We ran r²SCAN on FeTaB [P-62m, #189] and found that its magnetic moment is 0.1 μB/atom.

When clinopyroxene-type VLiO3 is calculated with r²SCAN, the formation energy is -2.5 eV/atom.